Q: What does PBEsol give for a N dopant on an O site (site 3 of 4) in monoclinic InO7ScSi2 (C2, no. 5) (14.3% N)?
A: The net spin moment of the cell is 1 μB and the largest spin moment on one atom is 0.499 μB.

Task: estimate the SCAN result for a S dopant on an As site in wurtzite AlAs (1 in 18) (remark: doubtful).
Answer: net spin moment of the cell 0.200 μB and largest spin moment on one atom 0.004 μB

Task: estimate the rev-vdW-DF2 result for a neutral vacant N site (site 3 of 4) in monoclinic AlB3N4 (Pm, no. 6) (32-atom cell).
Answer: net spin moment of the cell 1 μB and largest spin moment on one atom 0.155 μB

Task: estimate the PBEsol result for a neutral vacant N site in AlN (36-atom cell).
Answer: net spin moment of the cell 1 μB and largest spin moment on one atom 0.022 μB

Task: estimate the PBE+D3 result for a neutral N interstitial in GaAlN2 (C222) (under -1.5% of biaxial strain in the (110) plane ({100} on the underlying cubic axes), 32-atom cell).
Answer: net spin moment of the cell 1 μB and largest spin moment on one atom 0.428 μB

Task: estimate the PBEsol result for a N dopant on an O site (site 6 of 6) in trigonal CdMgO6Zn4 (P3m1, no. 156) (5.56% N) (remark: doubtful: the moment doesn't fit the electron count, so bands are partly filled on this k-mesh).
Answer: net spin moment of the cell 0.845 μB and largest spin moment on one atom 0.278 μB

Task: estimate the WC result for a Cd dopant on an Al site in a sheet of AlCl3 (1 in 8).
Answer: net spin moment of the cell 1 μB and largest spin moment on one atom 0.108 μB

Task: estimate the optB86b-vdW result for a neutral vacant N site (next to 1 Al and 3 B) in trigonal AlBN2 (P3m1, no. 156) (36-atom cell) (remark: doubtful).
Answer: net spin moment of the cell 0.103 μB and largest spin moment on one atom 0.012 μB

Task: estimate the PBEsol result for a neutral Ge vacancy in GeSi2N4 (Imma) (28-atom cell) (remark: doubtful: the moment doesn't fit the electron count, so bands are partly filled on this k-mesh).
Answer: net spin moment of the cell 0.810 μB and largest spin moment on one atom 0.157 μB

Task: estimate the PBEsol result for a Cr dopant on a Ni site (site 1 of 2) in rhombohedral HfNi2O6Ti (R3, no. 146) (1 in 8).
Answer: net spin moment of the cell 16 μB

Task: estimate the PBE result for an Au dopant on a Zn site in smithsonite (CO3Zn) (1 in 6).
Answer: net spin moment of the cell 1 μB and largest spin moment on one atom 0.521 μB

Task: estimate the LAK result for a N dopant on an O site (site 4 of 6) in triclinic NbO6SbTi (P-1, no. 2) (8.33% N).
Answer: net spin moment of the cell 1 μB and largest spin moment on one atom 0.591 μB

Q: What does PBEsol give for a P dopant on a Se site in hexagonal MoSe2Te2W (P-6m2, no. 187) (12.5% P) (remark: doubtful)?
A: The net spin moment of the cell is 0.420 μB and the largest spin moment on one atom is 0.046 μB.

Q: What does r²SCAN give for a neutral vacant N site (site 1 of 8) in monoclinic ordered Si0.5Ge2.5N4 (Pm, no. 6) (28-atom cell) (remark: doubtful)?
A: The net spin moment of the cell is 1 μB.

Task: estimate the PBEsol result for an Al dopant on a Ge site (site 2 of 2) in 4H-CGe (under -2% of biaxial strain in the (0001) plane, 1 in 16) (remark: doubtful).
Answer: net spin moment of the cell 0.100 μB and largest spin moment on one atom 0.008 μB

Q: What does LDA give for an I dopant on a Te site in antifluorite K2Te (1 in 8) (remark: doubtful)?
A: The net spin moment of the cell is 0.001 μB and the largest spin moment on one atom is 0.000 μB.